Calculated properties

With r2SCAN+rVV10, we obtain for Sb_ad on free-standing ML InSe (remark: not checked against measurements) a binding energy of the free neutral atom to the sheet (positive if bound) of 0.24 eV. With r2SCAN+rVV10, we obtain for the O adatom on freestanding 1L-WS2 (2H, biaxial strain ε = +2%) (remark: not checked against measurements) a binding energy of the free neutral atom to the sheet (positive if bound) of 3.30 eV. With DFT-HSE06, we obtain for Ta adatom on free-standing monolayer 2H-WSe2 (remark: the same atoms are lower as another defect; not checked against measurements) a binding energy of the free neutral atom to the sheet (positive if bound) of 1.91 eV. Calculations on free-standing 2H-MoSe2 monolayer with an Co interstitial inside the layer with DFT-HSE06 (remark: the same atoms are lower as another defect; not checked against measurements) yield a binding energy of the free neutral atom to the sheet (positive if bound) of 0.08 eV. With r2SCAN+rVV10, we obtain for an adatom of Te on free-standing monolayer 2H-MoS2 (remark: not checked against measurements) a binding energy of the free neutral atom to the sheet (positive if bound) of 1.04 eV. With DFT-HSE06, we obtain for the Cl adatom defect in free-standing monolayer h-BN (remark: not checked against measurements) a binding energy of the free neutral atom to the sheet (positive if bound) of 0.33 eV. Calculations on intralayer H interstitial in free-standing monolayer 1T-PtSe2 with r2SCAN+rVV10 (remark: not checked against measurements) yield a binding energy of the free neutral atom to the sheet (positive if bound) of 1.41 eV. Calculations on Hf adatom on free-standing monolayer 2H-MoTe2 with DFT-HSE06 (remark: the same atoms are lower as another defect; not checked against measurements) yield a binding energy of the free neutral atom to the sheet (positive if bound) of 1.59 eV. With r2SCAN+rVV10, we obtain for an adatom of H on the Se face on free-standing monolayer WSSe (Janus 2H) (remark: the same atoms are lower as another defect; not checked against measurements) a binding energy of the free neutral atom to the sheet (positive if bound) of 0.34 eV. Calculations on Ti adsorbed on a freestanding phosphorene monolayer with rev-vdW-DF2 (remark: the same atoms are lower as another defect; not checked against measurements) yield a binding energy of the free neutral atom to the sheet (positive if bound) of 3.73 eV. Calculations on Au_ads on the Se surface of free-standing monolayer 2H-MoSSe (Janus) with DFT-HSE06 (remark: not checked against measurements) yield a binding energy of the free neutral atom to the sheet (positive if bound) of 0.44 eV. Calculations on 1T-ZrS2 (monolayer, free-standing), defect: Al adatom with DFT-HSE06 (remark: depends on the cell's size; not checked against measurements) yield a binding energy of the free neutral atom to the sheet (positive if bound) of 2.35 eV. With DFT-HSE06, we obtain for 1T-HfS2 (monolayer, free-standing), defect: Na adatom (remark: depends on the cell's size; not checked against measurements) a binding energy of the free neutral atom to the sheet (positive if bound) of 2.08 eV. With rev-vdW-DF2, we obtain for Bi_ad on free-standing ML GaS (remark: not checked against measurements) a binding energy of the free neutral atom to the sheet (positive if bound) of 0.25 eV. With r2SCAN+rVV10, we obtain for an adatom of Au on free-standing monolayer GaSe (remark: not checked against measurements) a binding energy of the free neutral atom to the sheet (positive if bound) of 0.93 eV.